Simulation summary

We ran PBEsol on monoclinic Nb3Si3C5 (space group Cm) and found that its density of electronic states g(E) within roughly 0.4 eV on either side of the Fermi level is 0.193 states/eV per atom. When orthorhombic FeCo2Pt (space group Pmm2) is calculated with PBE, the density of electronic states g(E) within roughly 0.2 eV on either side of the Fermi level is 0.886 states/eV per atom, the average Fermi velocity is 2.655 10⁵ m/s, the spin polarisation near the Fermi level is -59.13 % and the max. atomic spin moment m_s is 2.713 Bohr magnetons. When Bi2TiAlO6 (space group P4/mmm) (at 9 GPa) is calculated with MACE-MPA-0 (machine-learned potential), the V/N is 11.2 Å³/atom. We ran LDA on cubic HfNF (space group F-43m) (-1.2% axial strain in the [111] direction) and found that its theoretical energy gap is 3.85 eV. When rhombohedral YGa3O6 (space group R3) (ε_biax = -1% in the (0001) plane) is calculated with HSE06@PBE, the theoretical smallest direct gap is 4.535 eV. We ran PET-OMAD-S (machine-learned potential) on rhombohedral AgBS2 (space group R3m) and found that its E_f is -0.01 eV/atom. When rhombohedral BaHfH6 (space group R-3m) is calculated with PBE, the theoretical energy gap is 0.00 eV. We ran PBE on hexagonal ordered Na0.5Li0.5Te (space group P6_3/mmc) (ε_biax = +1.5% in the (0001) plane) and found that its V/N is 29.6 Å³/atom. When cubic perovskite lithium barium fluoride (+1.5% shear deformation between [110] and [001]) is calculated with PBEsol, the ΔE vs. the undeformed cell is 0.424 meV atom⁻¹ and the shear stress is 0.736 GPa. We ran PBEsol on orthorhombic niobium dioxide (space group Pbca) (ε_biax = +2% in the (001) plane) and found that its density of electronic states g(E) within roughly 0.4 eV on either side of the Fermi level is 0.577 states/eV per atom. We ran GW (G0W0 from LDA) on monoclinic HfPtS4 (space group P2/m) (ε_biax = +2.4% in the (100) plane) and found that its theoretical smallest direct gap is 1.599 eV. We ran PBE on a 2D sheet of Cd2PCl (uniaxial ΔL/L_0 = +2.4% along the in-plane direction orthogonal to a shortest lattice vector) and found that its average nearest-neighbor distance ⟨d_NN⟩ is 2.564 Å, its vertical distance between the top and bottom atoms is 3.802 Å, its shortest Cl–neighbor distance in the first coordination shell is 2.751 Å, its first-shell Cl bond distance (max.) is 2.840 Å and its in-plane lateral strain is -1.677 %.